Simulation summary

With ωB97X-D3(BJ), we obtain for gaseous SiHCl3⁺ (doublet, cation of: trichlorosilane (TCS)) a largest angle subtended at Si by Cl and H of 118 °.